Computed values

r2SCAN meta-GGA gives boron at the Σ11 (332)[1-10] symmetric tilt boundary of body-centered cubic Mo (most stable site, one solute atom per 0.93 nm²) a nearest Mo neighbor distance of the B solute of 2.14 angstrom, a Bader charge on the B solute atom of -0.91 e and a Voronoi cell volume of the B solute of 11.9 Å³.

r2SCAN meta-GGA predicts that the B-decorated Mo(110)–bcc Ta(110) coincidence interface (most stable site, one solute atom per 0.63 nm², matched at 9:8 surface cells, rotated by 19.5°, Ta strained by 1.1% and 1.1%) (remark: an idealized interface, with no sites tried inside the Ta; an atom of the conductor has entered the other material) has a nearest Mo neighbor distance of the B solute of 2.40 angstrom, a nearest Ta neighbor distance of the B solute of 2.42 angstrom, a Bader charge on the B solute atom of -1.24 e and a Voronoi cell volume of the B solute of 13.5 Å³.